r2SCAN+U predicts that tetragonal Rb₂NaVOF₅ (I4mm) has an avg. Bader vol. (Rb) of 23.2 Å³, an avg. Bader vol. (Na) of 8.0 Å³, an avg. Bader vol. (V) of 6.9 Å³, an avg. Bader vol. (O) of 15.4 Å³ and an avg. Bader vol. (F) of 14.5 Å³.